## wurtzite AlN with Y on 8.33% of the cation sites, (0001) film at 0% biaxial strain, one quasi-random Al44Y4N48 cell, uniform polarization reversal through the layered hexagonal structure
HSE06 on r²SCAN+rVV10 geometries results
computed band gap (at the transition state): 3.81 eV